We ran CCSD(T)//ωB97X-D3(BJ) on the gas-phase dissociation SbH2(NMe2) → SbH(NMe2) + H (remark: not checked against measurements) and found that its 0 K bond dissociation energy is 2.66 eV. When the band of the bend of SH bonded to Hf (mixed with the torsion of OH bonded to Si; one mode per cell) at the reacting site after the step O-HfCl3* + H2S → O-HfCl2(SH)* + HCl (earlier: HfCl4 binds at O-H and loses Cl as HCl) on α-cristobalite SiO2(101) with 4.9 single silanols per nm² (1.6 nm² cell) is calculated with r2SCAN+rVV10 (remark: such values missed their lab check in r2SCAN+rVV10; the product may have lower forms), the harmonic vibrational wavenumber ν̃ is 611 cm^-1 and the harmonic frequency with H replaced by D is 444 cm^-1. When the reaction O-H* + HfCl4 → O-HfCl3* + HCl on amorphous Si2N2O surface terminated with 1.7 NH2, 3.4 OH and 3.4 NH groups per nm² (1.18 nm² supercell) is calculated with rev-vdW-DF2//r2SCAN+rVV10 (remark: not checked against measurements; its edge-sharing tetrahedra may be unusually reactive; one patch of a glass that a learned potential made; the adsorbed by-product has given its proton to another atom; the slab has a lower form), the reaction energy to the adsorbed products, relative to the separated reactants is -0.95 eV and the ΔE_des (gaseous product) is 0.66 eV. When the perovskite phase of RbTaO3 (stress-free, space group Amm2, pseudocubic axes a ≤ b ≤ c) is calculated with PBEsol on r2SCAN+rVV10 geometries (remark: this method missed its lab check; one mode may be slightly unstable), the ε∞ along a is 5.65, the ε∞ along b is 5.47 and the optical dielectric constant along the c axis is 5.41.